DFT results

* RuZn₅ (#87): DFT (PBEsol) density 8.23 g/cc, E_compound − E_competing phases 14 meV atom⁻¹, density of states at the Fermi energy 0.45 per eV per atom
* La3BeTiS7 (P63): HSE06, on the structure from r²SCAN+U, of the electrons alone, at long wavelengths refractive index (RI) 2.541, double refraction 0.079